Calculated properties

cubic LaNi4In (F-43m); MACE-MPA-0 (machine-learned potential); lowest optical phonon at the zone centre (negative if imaginary) 97.19 cm⁻¹
hexagonal BaPbSe2 (P63/mmc), cell parameters taken from BaCaSe2; r2SCAN; lowest optical phonon at the zone centre (negative if imaginary) 34.49 cm⁻¹